Calculated properties

r2SCAN gives Ba3SrZr4O12 in Cmcm (remark: without LO-TO splitting) a maximum zone-center phonon frequency (no LO-TO splitting) of 798 cm-1.
r2SCAN+rVV10 gives tetragonal Sn2Ni2Th in P4/nmm a cell volume per atom of 19 Å³/atom.